## YAlScGaN4 (Cm)
hybrid DFT (HSE06) results
remark: doubtful: it includes the strain energy of another functional's geometry
energy of mixing from Y2ScGaN4 and Al2ScGaN4 in the Cm structure: 76.50 meV/atom